wurtzite gallium mononitride, pair made of a substitutional Mg impurity at the Ga site and a substitutional Li impurity at the Ga site (MgGa–LiGa), charge -1, spin 1, about Cs symmetry, nucleus: Ga with 4 N at 1.92 to 1.96 Å, 1.92 Å from the atom with the most spin, mean of 2 alike / r2SCAN on HSE06 geometries (remark: the isotropic part lacks core polarization; in a test radical the isotropic part was over 25% off the all-electron value) / isotropic ⁶⁹Ga hyperfine coupling a -53.4 MHz / axial ⁶⁹Ga hyperfine coupling b (A∥ = a + 2b) -0.69 MHz